DFT results

With PBE, we obtain for neutral Cu at an interstitial site in ordered Mg0.25Zn0.75S (space group #156) (32-atom host supercell) a largest host-atom relaxation distance of 0.135 angstrom. With rVV10, we obtain for substitutional Cu on the Sn site in α-SnO (1/16 substitution) a DOS within ~0.4 eV of EF of 0.099 states/eV per atom, a spin polarisation near the Fermi level of -40.58 %, a total spin moment per cell of 0.963 Bohr magnetons and a maximum atom-resolved spin moment of 0.541 Bohr magnetons. Calculations on the Ta2CN (11-20) surface (space group #156) (4.8 Å thin film) with LDA (remark: doubtful: it includes the strain energy of another functional's geometry) yield a surface formation energy of 1.92 J/m2. With PBEsol, we obtain for the ordered NiGe0.5Si0.5 (010) surface (space group #26) (16.9 Å thin film) a surface formation energy of 2.25 J/m2. With PET-OMat-S (machine-learned potential), we obtain for MgZnSe2 (space group P3m1) a volume per atom of 25.3 Å^3/atom. Experimentally, unstrained ZrO2 (tetragonal, P42/nmc) has a band gap of 5.8 eV. Calculations on ZrO2 (space group P42/nmc) (under -1.2% of biaxial strain in the (001) plane) with HSE06@PBE yield a calculated largest energy gap near the Fermi level of 6.152 eV and a calculated E_LUMO − E_HOMO of 6.152 eV. Calculations on the α-cristobalite-like CO2 (100) surface (6.1 Å thin film) with PBE yield a VBM depth below vacuum of 9.36 eV. Calculations on a neutral Ga vacancy in AlGa2N3 (space group #44) (30-atom host supercell) with PBEsol yield a total spin moment per cell of 3 Bohr magnetons and a maximum atom-resolved spin moment of 0.445 Bohr magnetons. With PBEsol, we obtain for Hg substituting for In (site 2 of 2) in In3AlN2P2 (space group Cmm2) (8.33% Hg) a DOS within ~0.4 eV of EF of 0.142 states/eV per atom. With PBEsol+D3(BJ), we obtain for the (111) surface of Cu2O (space group Pn-3m) (9.8 Å film) (remark: doubtful: it includes the strain energy of another functional's geometry) a surface formation energy of 1.35 J/m2. With PW91, we obtain for B20 RhSn (remark: doubtful) a DOS within ~0.2 eV of EF of 0.233 states/eV per atom. With HSE06@PBE, we obtain for a sheet of BiSbSeTe2 (space group C2/m) (3 layers) a VBM depth below vacuum of 4.91 eV. With MACE-MPA-0 (machine-learned potential), we obtain for the (101) surface of W4Mo3 (space group I4/mmm) (9.3 Å film) a surface formation energy of 3.72 J/m2. Calculations on the (001) surface of NiNbO4 (space group P2/c) (5.0 Å film) with r2SCAN+rVV10 (remark: doubtful: it includes the strain energy of another functional's geometry) yield a surface formation energy of 1.34 J/m2. With PBE, we obtain for the HfZrN (100) surface (space group #31) (8.2 Å thin film) a surface formation energy of 2.26 J/m2. With r2SCAN, we obtain for the KYS2 (11-20) surface (space group #166) (10.1 Å thin film) an E_vac − E_CBM of 2.24 eV. With r2SCAN, we obtain for cubic Mo4GaSe8 a maximum atom-resolved spin moment of 0.182 Bohr magnetons. Calculations on ordered In0.8Al0.1Ga0.1Sb (space group #8) with MACE-MPA-0+D3(BJ) (machine-learned potential) yield a ΔEf of -0.05 eV/atom. With PBE+D3(BJ), we obtain for As2SSeBrCl (space group #6) a ρ of 4.396 g/cm^3, a mean nearest-neighbour distance of 2.498 angstrom, a lattice parameter a of 8.015 angstrom, a unit cell dimension b of 3.696 angstrom, a unit-cell edge length c of 9.595 angstrom and a conventional-cell β of 91.00 degrees. With HSE06@PBE, we obtain for the CaFCl (11-20) surface (space group #194) (3.9 Å thin film) a calculated lowest direct bandgap of 7.334 eV. Calculations on a (0001)-oriented film of GaP (thickness t ≈ 13 Å) with PBEsol yield a work function Φ of 4.40 eV. With LDA, we obtain for Mg2SnSiN4 (space group Pc) a direction-averaged hole mass mh (harmonic mean) of 1.123 mₑ. With vdW-DF-cx, we obtain for the hcp Ni (10-10) surface (space group #194) (6.4 Å thin film) a DOS within ~0.2 eV of EF of 1.937 states/eV per atom, a spin polarisation near the Fermi level of -83.91 % and a maximum atom-resolved spin moment of 0.697 Bohr magnetons. With LDA, we obtain for NbWTe4 (space group #187) a DOS within ~0.4 eV of EF of 0.475 states/eV per atom.